DFT results

monoclinic Cr-Ir-Co-Ni compound Cr2Ir2CoNi (space group Pm, #6), 1 + 1 superlattice | PBEsol | density of states within about 0.4 eV of the Fermi level: 0.984 states/eV per atom
tetragonal Ca2Mn2SbAsH2 (space group P4mm, #99), 1 + 1 superlattice | LDA (remark: not the ground state) | density of states within about 0.4 eV of the Fermi level: 0.434 states/eV per atom | spin polarisation near the Fermi level: -20.20 % | largest spin moment on one atom: 1.849 μB
tetragonal Ga-Sn-Bi compound Ga2SnBi2 (space group I4/mmm, #139) | vdW-DF-cx | density of states within about 0.4 eV of the Fermi level: 0.494 states/eV per atom
tetragonal Ta-Nb-Co-Ni compound TaNb3Co2Ni2 (space group I4mm, #107), 1 + 1 superlattice | r2SCAN+rVV10 | density of states within about 0.4 eV of the Fermi level: 0.819 states/eV per atom
trigonal zirconium niobium carbide ZrNbC (space group P3m1, #156), 1 + 1 superlattice | HSE06 | density of states within about 0.4 eV of the Fermi level: 0.639 states/eV per atom
rhombohedral Pt-Au compound PtAu3 (space group R-3m, #166) | PBEsol | density of states within about 0.4 eV of the Fermi level: 0.390 states/eV per atom
tetragonal Co-Cu-Ag compound Co4CuAg (space group P4/mmm, #123), 1 + 1 superlattice | OFR2 | density of states within about 0.4 eV of the Fermi level: 0.818 states/eV per atom | spin polarisation near the Fermi level: -60.10 % | largest spin moment on one atom: 1.680 μB
tetragonal Ir-Co-Pt-Ni compound Ir4CoPtNi2 (space group P-4m2, #115), 2 + 2 superlattice | MS1 | density of states within about 0.4 eV of the Fermi level: 1.131 states/eV per atom
tetragonal cadmium mercury selenide CdHgSe2 (space group P4/nmm, #129), 2 + 2 superlattice | r2SCAN | density of states within about 0.4 eV of the Fermi level: 0.410 states/eV per atom
trigonal yttrium lutetium tantalum nitride YLuTa2N4 (space group P-3m1, #164), 3 + 3 superlattice | TM | density of states within about 0.4 eV of the Fermi level: 0.042 states/eV per atom
trigonal Ti2SeS (space group P-3m1, #164), 4 + 4 superlattice | N12 | density of states within about 0.4 eV of the Fermi level: 0.579 states/eV per atom
orthorhombic Nb-Pd-Pt compound Nb2Pd3Pt3 (space group Pmmn, #59), 2 + 2 superlattice | BLYP | density of states within about 0.4 eV of the Fermi level: 0.548 states/eV per atom
rhombohedral Ca-Cu-Ag-Ga compound Ca4Cu3Ag3Ga2 (space group R-3m, #166), 1 + 1 superlattice | OFR2 | density of states within about 0.4 eV of the Fermi level: 0.491 states/eV per atom
orthorhombic Zr-Co-Ni-Pd compound Zr4Co4NiPd (space group Pmmn, #59), 2 + 2 superlattice | PBEsol | density of states within about 0.4 eV of the Fermi level: 1.056 states/eV per atom
orthorhombic iridium tin germanide Ir2SnGe (space group Pmma, #51), 1 + 1 superlattice | PBEsol | density of states within about 0.4 eV of the Fermi level: 0.390 states/eV per atom
orthorhombic niobium molybdenum arsenide NbMoAs2 (space group Imm2, #44), 1 + 1 superlattice | vdW-DF3-opt1 | density of states within about 0.4 eV of the Fermi level: 0.461 states/eV per atom
HfZrNi4Si4 (space group Cmmm), 1 + 1 superlattice | optPBE-vdW | density of states within about 0.4 eV of the Fermi level: 0.592 states/eV per atom
Sc4InGaS2 (space group P-3m1), 2 + 2 superlattice | HSE06 | density of states within about 0.4 eV of the Fermi level: 0.409 states/eV per atom
orthorhombic KGaOS (space group Pmm2, #25) | PBEsol | density of states within about 0.4 eV of the Fermi level: 0.091 states/eV per atom
SrLaRh (space group Cmcm) | r2SCAN | density of states within about 0.4 eV of the Fermi level: 0.708 states/eV per atom
tetragonal Ca2LuGeN (space group P4/mmm, #123) | LAK | density of states within about 0.4 eV of the Fermi level: 0.057 states/eV per atom
Sc3BiS2 (space group Immm) | r2SCAN | density of states within about 0.4 eV of the Fermi level: 0.525 states/eV per atom
tetragonal manganese cobalt ruthenium antimonide MnCoRu4Sb2 (space group P4/mmm, #123), 2 + 2 superlattice | r2SCAN (remark: not the ground state) | density of states within about 0.4 eV of the Fermi level: 0.578 states/eV per atom | spin polarisation near the Fermi level: 49.76 % | largest spin moment on one atom: 3.685 μB
HfZrTeSe (space group Pm), 1 + 1 superlattice | MS-PBEl | density of states within about 0.4 eV of the Fermi level: 0.385 states/eV per atom
orthorhombic Nb2AgRuIr2Cu2 (space group Pmmm, #47), 1 + 1 superlattice | mBEEF | density of states within about 0.4 eV of the Fermi level: 0.585 states/eV per atom
tetragonal SrCaMg4In2O2 (space group P4/mmm, #123), 2 + 2 superlattice | OFR2 | density of states within about 0.4 eV of the Fermi level: 0.329 states/eV per atom
trigonal scandium bismuth antimonide Sc2BiSb (space group P3m1, #156), 2 + 2 superlattice | PBEsol | density of states within about 0.4 eV of the Fermi level: 0.280 states/eV per atom
CdHgO2 (space group Pmma), 1 + 1 superlattice | HSE06+D3(BJ) | density of states within about 0.4 eV of the Fermi level: 0.057 states/eV per atom
orthorhombic tin antimonide SnSb (space group Pmma, #51), 1 + 1 superlattice | HSE06 | density of states within about 0.4 eV of the Fermi level: 0.396 states/eV per atom
rhombohedral gold tin antimonide AuSn4Sb (space group R-3m, #166) | HSE06 | density of states within about 0.4 eV of the Fermi level: 0.391 states/eV per atom
trigonal Pt-In compound Pt2In3 (space group P-3m1, #164) | HSE06 | density of states within about 0.4 eV of the Fermi level: 0.202 states/eV per atom
ZrTiMo2Mg2C2 (space group P3m1), 2 + 2 superlattice | HSE06 | density of states within about 0.4 eV of the Fermi level: 0.524 states/eV per atom